With DFT-r2SCAN, we obtain for Na2TeO3 (sodium tellurite) [Pma2] (+1.5% uniaxial strain along [100], other dimensions held) (remark: doubtful: it includes the strain energy of another functional's geometry) a strain-induced change in total energy of 1.947 meV/atom. With DFT-PBE, we obtain for Cd3MgO8Zn4 [P3m1] (+1% uniaxial strain along [0001]) a mean strain normal to the load axis of -0.363 %.